DFT results

O vacancy with added H near the amorphous Al2O3/amorphous SiO2 interface (2.6 angstroms inside the Al2O3 (amorphous) from interface 1) was studied in TASK (remark: one site in one model; one charge is only metastable; the glass itself may hold the carrier; the passivant doesn't stay bonded at the defect; the same calculation in HSE06 missed its lab check), where its thermodynamic transition level ε(+2/+1) relative to the valence band maximum of amorphous Al2O3 equals -0.06 eV.